First-principles data

* rhombohedral Sc$_{8}$PSe$_{3}$S$_{4}$ (R$\bar{3}$m): r2SCAN meta-GGA S 3p electron count per atom (filled states) 4.8, DOS-weighted average of E − E$_{F}$ over occupied S 3p states -5.65 eV
* orthorhombic Ca$_{3}$Mg$_{2}$ (Fdd2): r2SCAN meta-GGA unscreened free-carrier plasma energy ħω_p 3.85 eV, lowest unscreened intraband plasma energy over electric-field directions 3.64 eV, first (lowest) plasmon energy 9.32 eV, quasi-static Q$_{LSPR}$ (−ε$_{1}$/ε$_{2}$) at 633 nm 2.4, solar energy absorption of an opaque layer 19 %, VLT (10 nm film) 58 %
* tetragonal NaAg$_{5}$Cl$_{8}$ (I$\bar{4}$): r2SCAN+rVV10 unscreened free-carrier plasma energy ħω_p 1.47 eV, lowest unscreened intraband plasma energy over electric-field directions 1.10 eV, first (lowest) plasmon energy 16.85 eV, solar energy absorption of an opaque layer 79 %, VLT (10 nm film) 89 %, hyperbolic window width 0.00 eV
* monoclinic Ag$_{2}$Zn$_{3}$Al$_{2}$ (C2/m): r2SCAN meta-GGA N(E$_{F}$) 0.28 per eV per atom
* monoclinic Cs$_{3}$Ce$_{2}$AcSe$_{6}$ (C2/m): r2SCAN+rVV10 shifted to the HSE06 gap static refractive index n(0) 2.04, high-frequency dielectric constant ε$_{∞}$ 4.15, n at 589 nm 2.10, long-wavelength Δn 0.065, Δn at 589 nm 0.076, Abbe number V$_{d}$ 24
* triclinic La$_{2}$Cu$_{2}$O$_{5}$ (P$\bar{1}$): r2SCAN+U distance to the convex hull 26 meV per atom, calculated density 6.91 g/cm3
* orthorhombic Mo$_{2}$Ni$_{6}$P$_{3}$ (Pmmn): r2SCAN meta-GGA first-neighbor distance r(Ni–P) 2.16 angstrom, first-neighbor distance r(Mo–P) 2.44 angstrom
* monoclinic SrCa$_{3}$Rh (Pm): r2SCAN meta-GGA 46 component of the elastic stiffness tensor in Voigt notation -2.4 GPa
* tetragonal Hf$_{2}$RhCu$_{3}$ (P4mm): r2SCAN meta-GGA density of states at the Fermi level with spin-orbit coupling 0.41 per eV per atom, E$_{coh}$ (SOC) 5.20 eV atom⁻¹
* monoclinic LaSe$_{2}$F (Cm): r2SCAN meta-GGA splitting of the top two valence bands 0.62 eV
* cubic thorium dodecaboride (ThB$_{12}$) (Fm$\bar{3}$m): r2SCAN meta-GGA bulk modulus 235 GPa
* cubic KSrTbWO$_{6}$ (F$\bar{4}$3m): r2SCAN meta-GGA first-neighbor distance r(W–O) 1.92 angstrom, first-neighbor distance r(Tb–O) 2.23 angstrom, first-neighbor distance r(K–O) 2.94 angstrom, first-neighbor distance r(Sr–O) 2.94 angstrom
* tetragonal La$_{2}$Ir$_{3}$ZnGa$_{4}$ (P$\bar{4}$m2): r2SCAN meta-GGA bulk modulus 125 GPa
* SrFeBP2O8(OH)2 (C2/c): r2SCAN+U shifted to the HSE06 gap refractive index n at 39° from [100] (λ = 589 nm) 1.70, index of refraction at 589 nm for light polarized 12° from the c-axis 1.74, refractive index for 589 nm light polarised parallel to the b-axis 1.75
* Zr8Bi (I4/mmm): r2SCAN meta-GGA number of interstitial electrons per formula unit 0.08
* Y2In3Sn3 (Pmmm): r2SCAN meta-GGA 44 component of the elastic stiffness tensor in Voigt notation 26.5 GPa, 55 component of the elastic stiffness tensor in Voigt notation 19.5 GPa, 66 component of the elastic stiffness tensor in Voigt notation 24.3 GPa
* SrRh5As2 (Immm): r2SCAN meta-GGA Rh 4d electron count per atom (filled states) 8.3, DOS-weighted average of E − E$_{F}$ over occupied Rh 4d states -2.35 eV, As 4s electron count per atom (filled states) 1.6, DOS-weighted average of E − E$_{F}$ over occupied As 4s states -12.31 eV, As 4p electron count per atom (filled states) 3.4, DOS-weighted average of E − E$_{F}$ over occupied As 4p states -4.93 eV
* tetragonal YPdIn$_{6}$ (P4/mmm): r2SCAN meta-GGA N(E$_{F}$) 0.30 per eV per atom
* orthorhombic CrCoP$_{2}$ (Pmc2$_{1}$): r2SCAN meta-GGA 11 component of the elastic stiffness tensor in Voigt notation 230 GPa, 12 component of the elastic stiffness tensor in Voigt notation 105 GPa, 13 component of the elastic stiffness tensor in Voigt notation 80.8 GPa, 22 component of the elastic stiffness tensor in Voigt notation 342 GPa, 23 component of the elastic stiffness tensor in Voigt notation 105 GPa, 33 component of the elastic stiffness tensor in Voigt notation 345 GPa
* Na5CoO2Te (P4/mmm): r2SCAN meta-GGA Co 3d electron count per atom (filled states) 7.5, centroid of the occupied Co 3d PDOS (E$_{VBM}$ = 0) -1.80 eV, O 2p electron count per atom (filled states) 5.2, centroid of the occupied O 2p PDOS (E$_{VBM}$ = 0) -3.90 eV, Te 5s electron count per atom (filled states) 1.8, centroid of the occupied Te 5s PDOS (E$_{VBM}$ = 0) -10.68 eV
* monoclinic C$_{8}$H$_{17}$NO$_{2}$ (P2$_{1}$): r2SCAN+rVV10 mean Bader atomic volume of carbon 7.8 Å3, mean Bader atomic volume of hydrogen 5.9 Å3, mean Bader atomic volume of oxygen 17.2 Å3, mean Bader atomic volume of nitrogen 10.0 Å3
* Ba2GeAsN (P21/m): r2SCAN meta-GGA E$_{g}$ (r2SCAN, no SOC) 0.21 eV
* Y3Au4Al4 (Immm): r2SCAN meta-GGA mean net atomic charge of Y from Bader analysis 1.74 e, mean net atomic charge of Au from Bader analysis -2.81 e, mean net atomic charge of Al from Bader analysis 1.50 e
* orthorhombic BaBe$_{2}$(BO$_{3}$)$_{2}$ (Fddd): r2SCAN meta-GGA electron band mass 0.52 m₀